{"formula": "the reaction ScI2* → ScI* + I* on Sc/Si-terminated ScSi(010) (axes c < a < b)", "xc": "rev-vdW-DF2", "Sc-I distance in the transition state (breaking bond) [Å]": 5.64, "magnitude of the transition state's imaginary frequency (rigid slab) [cm-1]": 10, "net Bader charge on the adsorbate in the transition state [e]": -0.63, "zero-point correction to the forward barrier [eV]": -0.01}